DFT results

HfS2 (P-3m1) with 4.17% of the Hf sites occupied by Re (6.2×10²⁰ cm⁻³) (non-SOC calculation, bulk layered phase, ordered array of charge-neutral dopants, undoped lattice constants from r2SCAN+rVV10) was studied in LAK on r²SCAN+rVV10 geometries (remark: not checked against measurements), where its Ē(Re d, majority spin, VB) − E_VBM equals -0.22 eV, its bottom of the majority-spin Re d level in the valence band (above the valence band edge) equals -0.36 eV, its top of the Re d level in the VB, majority spin, relative to the VBM equals -0.10 eV, its fractional occupation of the majority-channel Re d level in the valence band equals 100 % and its share on Re of the majority-spin Re d level in the valence band equals 38 %.